Computed values

optPBE-vdW run on Cl3F3O2W2 [Pm] (remark: doubtful: the cell and its end members may not have kept one structure) finished: ΔE_mix vs. Cmcm WOF3 and Cmcm WOCl3 = -45.97 meV/atom